With r²SCAN with spin–orbit coupling, we obtain for Nb3TeI7 [No. 156] a valence spin splitting of 10 meV, a valence spin splitting coefficient α of 0.13 eV Å and a conduction spin splitting of 0.00 meV.